Calculated properties

Within r2SCAN, La3N2S in P-3m1, trigonal is found to have a magnetization M of 0.0 μB per atom.